Q: What does r2SCAN give for Agᵢ in hexagonal Ni₅Ge₂ (P6₃cm) (remark: with one Ni atom pushed out of its site, with the framework broken)?
A: The binding energy of an extra silver atom to the host lattice is -1.45 eV.